DFT results

Formula & System & Functional & Remark & Result \\
\hline
an isolated pair of neutral F and Pt atoms & lowest electronic state found, the interaction energy over the bare nuclei's repulsion & scalar-relativistic r2SCAN & not checked against measurements & screening function φ(0.6 Å) 0.0336; screening function φ(0.7 Å) 0.0220 \\
an isolated pair of neutral Sb atoms & lowest electronic state found, the interaction energy over the bare nuclei's repulsion & scalar-relativistic r2SCAN & not checked against measurements & screening function φ(0.8 Å) 0.0160; screening function φ(0.9 Å) 0.0115; screening function φ(1 Å) 0.00808; screening function φ(1.1 Å) 0.00568; screening function φ(1.2 Å) 0.00401; screening function φ(1.3 Å) 0.00285 \\
isolated neutral Na–Au atom pair & interaction energy as a fraction of the bare internuclear repulsion, lowest state identified & scalar-relativistic r2SCAN & not checked against measurements & screening function φ(1.2 Å) 0.00420; screening function φ(1.3 Å) 0.00292; screening function φ(1.4 Å) 0.00199; screening function φ(1.5 Å) 0.00132; screening function φ(1.6 Å) 0.000833; screening function φ(1.8 Å) 0.000200 \\
an isolated pair of neutral Rb and Cd atoms & lowest electronic state found, the interaction energy over the bare nuclei's repulsion & scalar-relativistic r2SCAN & not checked against measurements & screening function φ(0.3 Å) 0.124; screening function φ(0.35 Å) 0.0986; screening function φ(0.4 Å) 0.0797; screening function φ(0.45 Å) 0.0631; screening function φ(0.5 Å) 0.0508; screening function φ(0.6 Å) 0.0347 \\